Computed values

Q: What does r²SCAN give for HfRhPtAu [I-4m2]?
A: The reflectance (450 nm) is 56 %, the reflectance (550 nm) is 47 %, the reflectance (633 nm) is 52 % and the reflectance (650 nm) is 53 %.